Calculated properties

cubic LuF3 (lutetium fluoride) in Pm-3m by HSE -> calculated maximum gap around the Fermi energy 8.970 eV, calculated E_LUMO − E_HOMO 8.970 eV
rhombohedral Li2MgCoN2 (lithium magnesium cobalt nitride) in R3m by GGA-PBEsol (remark: not the ground state; doubtful: it relaxed to a cell whose proportions differ from the given one's by over 8%) -> mean atomic volume 9 Å³/atom
rhombohedral intermetallic Mg4FeCu15In4 in R3m by r²SCAN+rVV10 -> DOS within ~0.4 eV of EF 0.406 states/eV per atom, electron spin polarization in an energy window around EF -4.90 %, maximum site-projected spin moment 2.982 μ_B
tetragonal intermetallic Y5Sc4In4 in I4/m by GGA-PBEsol -> formation energy per atom -0.4 eV/atom